DFT results

## zinc-blende SiGe in F-43m, interstitial Ge, an ordered alloy, charge 0
r2SCAN results
remark: metastable, as the same atoms form a lower defect; leaves out electrons in basins with no nucleus
Bader partial charge q on one silicon atom lying 1.3 Å from the defect center: 0.06 e
Bader partial charge q on one germanium atom lying 1.3 Å from the defect center: -0.04 e
average partial charge from Bader analysis of 2 germanium atoms 2.4 Å away from the defect center: -0.39 e
Bader charge of one Ge atom 2.9 Å from the defect center (lower value of the 2 types at that distance): -0.41 e
Ge QTAIM charge (single atom, 2.9 Å from the defect centre, higher-valued of 2 site types there): -0.35 e
average partial charge from Bader analysis of 4 silicon atoms 3.6 Å away from the defect center: 0.40 e

## isolated Cs⁰–Ir⁰ atom pair, lowest electronic state located, positive if the negative end points away from Ir
scalar-relativistic r2SCAN results
μ(R = 0.4 Å): -3.71 D
μ(R = 0.45 Å): -4.81 D
μ(R = 0.5 Å): -2.16 D
μ(R = 0.6 Å): -2.67 D
μ(R = 0.7 Å): -3.85 D
μ(R = 0.8 Å): -0.07 D

## an isolated pair of neutral Br and Os atoms, lowest electronic state found, relative to the separate atoms
scalar-relativistic Hartree-Fock results
remark: not checked against measurements
E_int at R = 0.8 Å: 555.4 eV
E_int at R = 0.9 Å: 345.1 eV
E_int at R = 1 Å: 218.1 eV

## interstitial Ni in amorphous Al₂O₃, +1 charge state, average over supercells
HSE06 on r2SCAN geometries results
remark: not checked against measurements; a learned potential made the glass; a lower path may be missing
barrier to diffuse 10 Å from its lowest-energy site: 2.27 eV

## PF₃ adsorbed on the (110) facet of Mo₃Si with Si as the terminating layer
optB88-vdW//rev-vdW-DF2 results
remark: the same calculation in rev-vdW-DF2 missed its lab check on binding energies
Gibbs adsorption energy within the harmonic approximation at 200 °C and 10 Pa: -0.16 eV
Gibbs adsorption energy within the harmonic approximation at 300 °C and 10 Pa: 0.09 eV
Gibbs adsorption energy within the harmonic approximation at 400 °C and 10 Pa: 0.34 eV

## interstitial O in amorphous In-Zn oxide (In:Zn = 1:2), at a site where it rests at charge 0 as a peroxide ion, with O bonded to Zn at 1.99 Å, In at 2.13 Å, Zn at 2.45 Å, and O bonded to Zn at 2.08 Å, In at 2.30 Å, In at 2.31 Å, Fermi level at the conduction band minimum, against ½O2
HSE06 results
remark: a learned potential made the glass; not checked against measurements, and a related check on crystals missed; one site in one model; includes a lasting rearrangement of the glass
defect formation energy, q = -2: -0.74 eV

## gas-phase dissociative ionization e⁻ + GeMe3(NEt2) → GeMe2(NEt2) + CH3⁺ + 2 e⁻
r2SCAN-D4//ωB97X-D3(BJ) results
remark: not checked against measurements
thermochemical reaction threshold ΔE(0 K): 13.10 eV

## amorphous In-Ga-Zn oxide (In:Ga:Zn = 1:3:2), Zn atom (neighbours O at 1.93, 1.96 and 1.98 Å; nearest metal Ga at 2.91 Å; 2.03 Å from the defect) at an O vacancy (charge +1; the missing O was bonded to 2 Ga and 1 Zn; nearest metals Ga at 1.9 Å, Zn at 2.0 Å, Ga at 2.2 Å, Ga at 3.7 Å and Zn at 3.9 Å)
r2SCAN results
remark: not checked against measurements; a learned potential made the glass; the isotropic part lacks core polarization; this form is never the stable one in HSE06
Fermi contact term a_iso for ⁶⁷Zn: 120 MHz
⁶⁷Zn hyperfine tensor eigenvalue closest to zero: 113 MHz
principal ⁶⁷Zn hyperfine coupling constant of intermediate magnitude: 116 MHz
largest-magnitude principal value of the ⁶⁷Zn hyperfine tensor: 131 MHz

## gaseous InCl2(OSiH3), name: dichloro(siloxo)indium
ωB97M-V without VV10//ωB97X-D3(BJ) results
net dipole moment: 0.19 D

## a free-standing (001) film of 6 cation layers cut from polar orthorhombic (Pca21) Hf0.5Zr0.5O2, polar axis c, Hf and Zr in alternate planes, with 1 × (O added as a peroxide) on each face per 26 Å² cell, faces named by its polarization as cut
r2SCAN on r2SCAN+rVV10 geometries results
remark: not checked against measurements
total energy of the corresponding bulk phase relative to the bulk m-phase (P21/c): 55.3 meV per cation

## BCl₃ adsorbed on Si-CH₃-terminated a-SiO₂ (4.1 Si-CH₃ nm⁻²), coverage 0.69 per nm², reacted: split into BCH3Cl2 (with CH3 from the surface, unbound) and Cl (on Si), 1 B-Cl bond opened
RPBE-D3//r2SCAN+rVV10 results
remark: not checked against measurements; one small patch, and a learned potential made the glass; other products may be lower
reactive adsorption energy relative to the gas-phase molecule (negative = exothermic): -0.73 eV

## ZnTe in F4̄3m, cubic, substitutional Sb on the Te site at the (111) intrinsic stacking fault, charge state -1
PBEsol on r2SCAN geometries results
remark: not checked against measurements
dopant segregation energy at the site closest to the fault plane, taken from the side of the polar fault with the lower dopant energy, negative values meaning segregation is favored: 0.026 eV
minimum segregation energy over sites near the planar fault, for the side of the polar fault on which the defect has the lower energy, negative if bound to the fault: 0.011 eV